andremeyerite BaFe2Si2O7: calculated and measured properties

Density: measured: 4.15 g/cm³ (andremeyerite, single crystal, natural crystal, minor Mn and Mg) | calculated: r²SCAN+U 4.28 g/cm³